At the DFT (PBE) level, ThGa in Cmcm shows a net moment of 0.0 μB per atom.
At the DFT code (r2SCAN) level, lithium-doped CdTe containing 40 mol% ZnTe, with a dopant concentration of 10^17.75 cm⁻³, grown at 1000 °C and anion share 1 (remark: in holes, at the solubility limit) shows a log10 of the doping limit per cm³ of 20.48.
According to HSE06, with the vacuum from r2SCAN, the (100) surface of Th3O4NF in Imm2 has an ionisation energy by HSE06 of 4.57 eV and an electron affinity by HSE06 of -0.20 eV.
According to r2SCAN meta-GGA, Eu$_{2}$TeF$_{2}$ in #139 has an elongation of the equilibrium shape of 1, a flatness of the equilibrium shape of 1.13, a mean surface energy of the equilibrium shape of 0.54 J/m², a formation energy of a 5 nm particle of -3.140 eV per atom and a sphericity of the equilibrium shape of 0.92.
According to HSE06 hybrid DFT, AcSBr in #216 has a theoretical band gap of 4.2 eV.
According to r2SCAN+D4, ZrOF in P21/c has an energy of formation of -3.4 eV per atom.
According to HSE06 hybrid DFT, Na$_{2}$SnTeO$_{6}$ in #14 has a theoretical band gap of 3.1 eV.
According to HSE06 hybrid DFT, TlBiF$_{8}$ in #65 has a theoretical least direct gap of 3.81 eV.
At the VASP (PBEsol, Makov-Payne) level, threefold vacancy beside Sn and Ti in polar HfO2 at Δμ(O) = −4.5 eV shows a depth of the first electron of 2.58 eV, an optical depth of the first electron of 3.76 eV and a binding energy of 0.665 eV.
According to BEEF-vdW, La$_{2}$TbAl$_{6}$ in #191 (remark: 4f moments left out) has a net moment of 0.0 μB per atom.
At the DFT code (PBEsol) level, MgO: MgO with 2 B and 1 C added, and 1 Mg removed, in charge state −2, structure 57a2b2 shows an energy from the start of -3.84 eV.
At the r2SCAN meta-GGA level, a (111) slab of BaPtAl in #198 shows a surface energy of 0.8 J/m².
At the r2SCAN+rVV10 level, CsNiRu$_{2}$Sb$_{3}$ in #71 shows a net moment of 0.0 μB per atom.
At the r2SCAN meta-GGA level, Dy2NiSi2 in Immm shows a shear modulus of 63 GPa and a Young's modulus of 156 GPa.
As measured, Al4C3 (phase not stated) has a density of 2.95 g/cm³ (298 K, hexagonal). According to r2SCAN meta-GGA, aluminum carbide in #227 has a density of 3.06 g/cm³ and a cohesive energy of 5.52 eV/atom.
At the r2SCAN meta-GGA level, LuOs$_{2}$BC in #63 shows a density of 14.61 g/cm³, an energy above competing phases of 83 meV/atom, a cohesive energy of 7.21 eV/atom and a states at Fermi level of 0.58 per eV per atom.